Compound	Space group	System	Functional	Remark	EA [eV]
UO3	P212121	(100) surface, 13.0 Å film	HISS	-	3.90
HfZrS4	-	neutral Zr vacancy in a sheet, 24-atom cell	HSE	-	4.97
TlOCl	#59	sheet, 2-layer-thick film	DFT-LDA	-	6.64
Sc2TiO5	Cmcm	(010) surface, 10.2 Å film	HSE12s	-	2.88
Pb4S3Se	#11	(100) slab, thickness t = 7.9 Å	MS0	-	3.28
Zn2CdSe3	#156	(11-20) slab, thickness t = 6.1 Å	GGA-PBEsol	-	3.93
HgTl2SnI4	C2/m	(010) surface, 11.6 Å film	r2SCAN+D3(BJ)-ATM	-	3.58
IrSF	#156	sheet, 4-layer-thick film	HSE06+D3(BJ)	doubtful	3.62